Computed values

Formula, Symmetry, Functional, Computed energy gap [eV]
Ge4TeSe3, R3m, G0W0 with spin-orbit coupling, 0.31